We ran PET-OMAD-S+D3(BJ) (machine-learned potential) on monoclinic tungsten sulfoselenide [C2/m] (C2/m-ordered, unlike-pair fraction 55%) and found that its energy relative to the C2/m order with 65% unlike pairs is 2.152 meV/atom.